Formula  System  Theory  Remark  Harmonic vibrational frequency [cm^-1]
hydroxylated α-cristobalite SiO2(101) (single silanols, 4.9 OH/nm²)  band of the Hf-O stretch of OH bonded to Hf (mixed with the Hf-O stretch of O bonded to Hf and Si; the lower in wavenumber of 2 such; one mode per cell) at the reacting site after the step Hf-O-H* + SiH(NMe2)3 → Hf-O-SiH(NMe2)2* + HNMe2 (earlier: HfCl4 binds at O-H and loses Cl as HCl, then H2O replaces the grafted group's Cl with OH, releasing HCl (three times)), 1.6 nm² surface cell  rev-vdW-DF2  such values missed their lab check in r2SCAN+rVV10; the product may have lower forms; less sure, as it couples to atoms that were held  501